DFT results

Crystal & Symmetry & Case & Theory & Result & experiment \\
\hline
Ga$_{2}$Sr$_{2}$BaSi$_{2}$ & - & (010) slab, about 12 Å thick (on the ordered crystal's own axes) & PBEsol & lattice constant a 4.169 Å; lattice constant b 18.88 Å; mean distance to the nearest neighbour 2.820 Å; height between the outermost atoms 9.816 Å & - \\
ZrAg2In & P4mm & - & r²SCAN & lattice constant a 3.209 Å; lattice constant c 7.637 Å & - \\
V$_{3}$B$_{2}$ & #127 & - & PBEsol & lattice constant a 5.676 Å; lattice constant c 2.984 Å & a = 5.746, c = 3.032 Å \\
NbHf$_{4}$C$_{4}$ & #87 & - & r²SCAN & lattice constant a 7.263 Å; lattice constant c 4.625 Å & - \\